{"formula": "ScRhSi2", "sg": "Pnma", "case": "conduction-band electrons", "xc": "r²SCAN with spin–orbit coupling", "remark": "The undoped crystal's own electrons and holes change the coefficient by 10 μV/K or more up to 10²¹ per cm³ at 300 K, up to 10²¹ at 600 K and up to 10²¹ at 900 K, and the second set's often at heavier doping and lower temperature too. Those values, of which some even have their sign reversed, hang on the overlap, and on giving electrons and holes the same relaxation time. HSE06 gives these bands no gap", "Seebeck coefficient at 900 K and a carrier concentration of 1e+18 cm⁻³ [uV/K]": 9, "Seebeck coefficient at 900 K and a carrier concentration of 1e+19 cm⁻³ [uV/K]": 10, "Seebeck coefficient at 900 K and a carrier concentration of 1e+20 cm⁻³ [uV/K]": 10, "Seebeck coefficient at 900 K and a carrier concentration of 1e+21 cm⁻³ [uV/K]": 9}
{"formula": "Sr3Al3Ge2SbO14", "sg": "P321", "case": "free holes", "xc": "r²SCAN with spin–orbit coupling", "remark": "The holes are so heavy that they may hop rather than move in bands, which the calculation assumes", "Seebeck coefficient at 900 K and a carrier concentration of 1e+18 cm⁻³ [uV/K]": 843, "Seebeck coefficient at 900 K and a carrier concentration of 1e+19 cm⁻³ [uV/K]": 645, "Seebeck coefficient at 900 K and a carrier concentration of 1e+20 cm⁻³ [uV/K]": 446, "Seebeck coefficient at 900 K and a carrier concentration of 1e+21 cm⁻³ [uV/K]": 248}
{"formula": "BiSbS3", "sg": "Pnma", "case": "conduction-band electrons", "xc": "r²SCAN with spin–orbit coupling", "remark": "The undoped crystal's own electrons and holes change the coefficient by 10 μV/K or more up to 10¹⁸ per cm³ at 900 K, and the second set's often at heavier doping and lower temperature too. Those values hang on the gap, and on giving electrons and holes the same relaxation time. r2SCAN usually makes a gap too narrow. HSE06 gives these bands a gap of 1.39 eV", "Seebeck coefficient at 900 K and a carrier concentration of 1e+18 cm⁻³ [uV/K]": -552, "Seebeck coefficient at 900 K and a carrier concentration of 1e+19 cm⁻³ [uV/K]": -414, "Seebeck coefficient at 900 K and a carrier concentration of 1e+20 cm⁻³ [uV/K]": -221, "Seebeck coefficient at 900 K and a carrier concentration of 1e+21 cm⁻³ [uV/K]": -59}
{"formula": "Sr2Al2O5", "sg": "Ima2", "case": "conduction-band electrons", "xc": "HSE06 with spin–orbit coupling", "Seebeck coefficient at 900 K and a carrier concentration of 1e+18 cm⁻³ [uV/K]": -542, "Seebeck coefficient at 900 K and a carrier concentration of 1e+19 cm⁻³ [uV/K]": -346, "Seebeck coefficient at 900 K and a carrier concentration of 1e+20 cm⁻³ [uV/K]": -163}
{"formula": "GeS2", "sg": "I-42d", "case": "conduction-band electrons", "xc": "r²SCAN with spin–orbit coupling", "Seebeck coefficient at 900 K and a carrier concentration of 1e+18 cm⁻³ [uV/K]": -754, "Seebeck coefficient at 900 K and a carrier concentration of 1e+19 cm⁻³ [uV/K]": -556, "Seebeck coefficient at 900 K and a carrier concentration of 1e+20 cm⁻³ [uV/K]": -360, "Seebeck coefficient at 900 K and a carrier concentration of 1e+21 cm⁻³ [uV/K]": -185}
{"formula": "BiInTe", "sg": "Pnma", "case": "electrons", "xc": "HSE06 with spin–orbit coupling", "Seebeck coefficient at 900 K and a carrier concentration of 1e+18 cm⁻³ [uV/K]": -148, "Seebeck coefficient at 900 K and a carrier concentration of 1e+19 cm⁻³ [uV/K]": -255, "Seebeck coefficient at 900 K and a carrier concentration of 1e+20 cm⁻³ [uV/K]": -200, "Seebeck coefficient at 900 K and a carrier concentration of 1e+21 cm⁻³ [uV/K]": -76}
{"formula": "tetragonal SiS2", "sg": "I-42d", "case": "holes", "xc": "HSE06 with spin–orbit coupling", "Seebeck coefficient at 900 K and a carrier concentration of 1e+18 cm⁻³ [uV/K]": 816, "Seebeck coefficient at 900 K and a carrier concentration of 1e+19 cm⁻³ [uV/K]": 618, "Seebeck coefficient at 900 K and a carrier concentration of 1e+20 cm⁻³ [uV/K]": 421, "Seebeck coefficient at 900 K and a carrier concentration of 1e+21 cm⁻³ [uV/K]": 231}
{"formula": "ErCl3", "sg": "C2/m", "case": "free holes", "xc": "hybrid DFT (HSE06)", "Seebeck coefficient at 900 K and a carrier concentration of 1e+18 cm⁻³ [uV/K]": 774, "Seebeck coefficient at 900 K and a carrier concentration of 1e+19 cm⁻³ [uV/K]": 575, "Seebeck coefficient at 900 K and a carrier concentration of 1e+20 cm⁻³ [uV/K]": 378, "Seebeck coefficient at 900 K and a carrier concentration of 1e+21 cm⁻³ [uV/K]": 193}
{"formula": "InAl2P3", "sg": "Cc", "case": "free holes", "xc": "r²SCAN with spin–orbit coupling", "Seebeck coefficient at 900 K and a carrier concentration of 1e+18 cm⁻³ [uV/K]": 727, "Seebeck coefficient at 900 K and a carrier concentration of 1e+19 cm⁻³ [uV/K]": 528, "Seebeck coefficient at 900 K and a carrier concentration of 1e+20 cm⁻³ [uV/K]": 332, "Seebeck coefficient at 900 K and a carrier concentration of 1e+21 cm⁻³ [uV/K]": 147}
{"formula": "MgHgO2", "sg": "C2/c", "case": "free holes", "xc": "r²SCAN with spin–orbit coupling", "Seebeck coefficient at 900 K and a carrier concentration of 1e+18 cm⁻³ [uV/K]": 776, "Seebeck coefficient at 900 K and a carrier concentration of 1e+19 cm⁻³ [uV/K]": 578, "Seebeck coefficient at 900 K and a carrier concentration of 1e+20 cm⁻³ [uV/K]": 381, "Seebeck coefficient at 900 K and a carrier concentration of 1e+21 cm⁻³ [uV/K]": 193}
{"formula": "Ag4SnP10", "sg": "R3m", "case": "free holes", "xc": "HSE06 with spin–orbit coupling", "Seebeck coefficient at 900 K and a carrier concentration of 1e+18 cm⁻³ [uV/K]": -30, "Seebeck coefficient at 900 K and a carrier concentration of 1e+19 cm⁻³ [uV/K]": 12, "Seebeck coefficient at 900 K and a carrier concentration of 1e+20 cm⁻³ [uV/K]": 131}
{"formula": "Zn3In2S6", "sg": "P3m1", "case": "free holes", "xc": "HSE06 with spin–orbit coupling", "Seebeck coefficient at 900 K and a carrier concentration of 1e+18 cm⁻³ [uV/K]": 235, "Seebeck coefficient at 900 K and a carrier concentration of 1e+19 cm⁻³ [uV/K]": 426, "Seebeck coefficient at 900 K and a carrier concentration of 1e+20 cm⁻³ [uV/K]": 236, "Seebeck coefficient at 900 K and a carrier concentration of 1e+21 cm⁻³ [uV/K]": 52}
{"formula": "Cu2HgSnTe2Se2", "sg": "C2", "case": "electrons", "xc": "r²SCAN with spin–orbit coupling", "remark": "The undoped crystal's own electrons and holes change the coefficient by 10 μV/K or more up to 10¹⁹ per cm³ at 300 K, up to 10¹⁹ at 600 K and up to 10²⁰ at 900 K, and the second set's often at heavier doping and lower temperature too. Those values hang on the overlap, and on giving electrons and holes the same relaxation time. r2SCAN can close a real gap. HSE06 gives these bands a gap of 0.27 eV", "Seebeck coefficient at 900 K and a carrier concentration of 1e+18 cm⁻³ [uV/K]": -62, "Seebeck coefficient at 900 K and a carrier concentration of 1e+19 cm⁻³ [uV/K]": -71, "Seebeck coefficient at 900 K and a carrier concentration of 1e+20 cm⁻³ [uV/K]": -108}
{"formula": "Ga7AlO12", "sg": "P-1", "case": "electrons", "xc": "r²SCAN with spin–orbit coupling", "Seebeck coefficient at 900 K and a carrier concentration of 1e+18 cm⁻³ [uV/K]": -476, "Seebeck coefficient at 900 K and a carrier concentration of 1e+19 cm⁻³ [uV/K]": -281, "Seebeck coefficient at 900 K and a carrier concentration of 1e+20 cm⁻³ [uV/K]": -113}
{"formula": "Ca3Ir(CN)3", "sg": "P63/m", "case": "conduction-band electrons", "xc": "HSE06 with spin–orbit coupling", "Seebeck coefficient at 900 K and a carrier concentration of 1e+18 cm⁻³ [uV/K]": -602, "Seebeck coefficient at 900 K and a carrier concentration of 1e+19 cm⁻³ [uV/K]": -405, "Seebeck coefficient at 900 K and a carrier concentration of 1e+20 cm⁻³ [uV/K]": -215, "Seebeck coefficient at 900 K and a carrier concentration of 1e+21 cm⁻³ [uV/K]": -70}
{"formula": "TiRuRhAl", "sg": "F-43m", "case": "free holes", "xc": "HSE06 with spin–orbit coupling", "Seebeck coefficient at 900 K and a carrier concentration of 1e+18 cm⁻³ [uV/K]": 62, "Seebeck coefficient at 900 K and a carrier concentration of 1e+19 cm⁻³ [uV/K]": 173, "Seebeck coefficient at 900 K and a carrier concentration of 1e+20 cm⁻³ [uV/K]": 206, "Seebeck coefficient at 900 K and a carrier concentration of 1e+21 cm⁻³ [uV/K]": 77}